Computed values

Compound; Space group; Theory; Formation energy [eV atom⁻¹]
CoNiSi2; Pmc21; MACE-MPA-0 (machine-learned potential); -0.53
Mg7Sb; #187; MACE-MPA-0 (machine-learned potential); -0.06
SnGaZr4C2; #187; PET-OMAD-S (machine-learned potential); -0.85
ordered Mg0.5Zn0.5Se; #156; PBEsol; -0.92
ordered Mg0.5Zn0.5RhGa; #164; r2SCAN; -0.50
OsSrCs2O6; #225; SevenNet-l3i5+D3(BJ) (machine-learned potential); -1.67
Hg4S3Te; Amm2; r2SCAN; -0.19
InPd4Sr; #216; r2SCAN; -0.53